DFT results

[r2SCAN] ZrCrAs (P-62m): magnetic moment = 0.84 μB/atom
[r2SCAN] RaYb2F8 (C2/m): other spins edge below the valence band top = 0.94 eV, other spins edge above the conduction band bottom = 5.42 eV
[r2SCAN] khatyrkite (CuAl2): electrons per atom (filled shells, Cu 3d) = 9.7, band centre from the Fermi level (filled shells, Cu 3d) = -4.31 eV, electrons per atom (filled shells, Al 3p) = 2.2, band centre from the Fermi level (filled shells, Al 3p) = -4.21 eV
[r2SCAN] Sc6Rh5Al (Immm): formation energy = -0.94 eV/atom